Calculated properties

- substitutional defect Co_W in an unsupported 2H-WS$_2$ sheet one monolayer thick: r2SCAN+rVV10 (remark: a lower bound, as the guest's own compounds aren't counted; not checked against measurements) formation energy of the neutral defect (W-rich, Co from hcp Co) 3.90 eV, formation energy of the neutral defect (S-rich, Co from hcp Co) 1.35 eV
- substitutional defect Re_Mo in an unsupported 2H-MoTe$_2$ sheet one monolayer thick: rev-vdW-DF2 (remark: not checked against measurements) neutral-state formation energy with hcp rhenium and body-centred cubic molybdenum as the reference phases 1.50 eV